Calculated properties

At the MACE-MPA-0 (machine-learned potential) level, Mn₆PtNi (space group #123) shows a shear modulus (VRH average) of 88.22 GPa, a Young's modulus E in the Hill approximation of 211.4 GPa, an elastic stiffness constant C11 of 186.6 GPa, an elastic stiffness constant C12 of 74.52 GPa, an elastic stiffness constant C13 of 88.27 GPa and an elastic stiffness constant C33 of 174.7 GPa. At the PET-OMat-S (machine-learned potential) level, LaAgLi (space group P-6m2) (remark: without LO-TO splitting) shows a top zone-centre optical mode of 324 cm-1. At the vdW-DF-cx level, NbVSi2 (space group Immm) shows a DOS near EF (about ±0.2 eV) of 0.621 states/eV per atom and a ⟨vF⟩ of 5.363 10⁵ m/s. At the rVV10 level, ordered WSe₀.₅Te₁.₅ (space group #187) (P3m1 site ordering, fraction of unlike pairs = 0%) shows a K0 of 43 GPa. According to LDA, CsAu3SbCl (space group P3m1) has a calculated band-gap energy of 0.65 eV. At the GGA-PBEsol level, omeiite (OsAs₂) (+1.5% (010) biaxial strain) shows a largest Os–ligand distance in the first coordination shell of 2.503 Å and a strain along the (010) plane normal of -0.575 %. According to GGA-PBE, KLiTe (space group #129) (+1% (001) biaxial strain) has a calculated band-gap energy of 2.43 eV. According to GGA-PBE, CeTi₂Si₂Sb (space group #99) has a net spin moment of 0.14 μB per atom.